First-principles data

ordered Zr0.5Ti0.5As (11-20) in #160, slab thickness = 7.3 Å / DFT (PBEsol) / DOS within ~0.2 eV of EF: 0.625 states/eV per atom
Y3NiIn2Ga3 (10-10) in #189, slab thickness = 6.1 Å / hybrid DFT (HSE06) / DOS within ~0.2 eV of EF: 0.636 states/eV per atom
La3Y2Au3 (010) in #71, slab thickness = 8.0 Å / DFT (r2SCAN) / DOS within ~0.2 eV of EF: 1.243 states/eV per atom
CoAg3Cu2 (100) in #12, slab thickness = 8.2 Å / HSE12 / DOS within ~0.2 eV of EF: 0.291 states/eV per atom / degree of spin polarisation around EF: -4.14 % / highest spin moment of any atom: 1.972 Bohr magnetons
Zr5Fe4Co (110) in #123, slab thickness = 4.4 Å / DFT (PBEsol) / DOS within ~0.2 eV of EF: 1.256 states/eV per atom / degree of spin polarisation around EF: -45.88 % / highest spin moment of any atom: 1.597 Bohr magnetons
LaCuIrGe2 (100) in #119, slab thickness = 6.3 Å / BEEF-vdW / DOS within ~0.2 eV of EF: 0.540 states/eV per atom
Nb2Co2In (101) in #127, slab thickness = 7.0 Å / hybrid DFT (HSE06) / DOS within ~0.2 eV of EF: 0.434 states/eV per atom
ScTeSe4 in #12, two-dimensional structure, 2-layer-thick film / mBEEF / DOS within ~0.2 eV of EF: 0.479 states/eV per atom
CaRuSn, thin (100)-oriented layer, ca. 9 Å thick, in the ordered crystal's own setting / EV93 / DOS within ~0.2 eV of EF: 0.645 states/eV per atom
V4MoPt5 in P4/mmm, (110) surface, 5.7 Å film / DFT (r2SCAN) / DOS within ~0.2 eV of EF: 1.046 states/eV per atom
Y4ScCu5 in P4/mmm / DFT (r2SCAN) / DOS within ~0.2 eV of EF: 0.595 states/eV per atom
Ti2Ag5 in #139 / DFT (PBEsol) / DOS within ~0.2 eV of EF: 0.384 states/eV per atom
Pt5Ni (010) in #65, slab thickness = 11.6 Å / DFT (r2SCAN) / DOS within ~0.2 eV of EF: 1.231 states/eV per atom / degree of spin polarisation around EF: -28.05 % / highest spin moment of any atom: 1.102 Bohr magnetons
MoIr, thin (110)-oriented layer, thickness ≈ 10 Å, indexed as {100} in the underlying cubic cell / vdW-DF / DOS within ~0.2 eV of EF: 0.991 states/eV per atom
Mn2CoZn (110) in #99, slab thickness = 6.0 Å / v2-sregTM / DOS within ~0.2 eV of EF: 0.742 states/eV per atom / degree of spin polarisation around EF: 10.23 % / highest spin moment of any atom: 3.531 Bohr magnetons
Mn2AuN (11-20) in #166, slab thickness = 8.6 Å / DFT (LDA) / DOS within ~0.2 eV of EF: 0.786 states/eV per atom / degree of spin polarisation around EF: -19.97 % / highest spin moment of any atom: 2.685 Bohr magnetons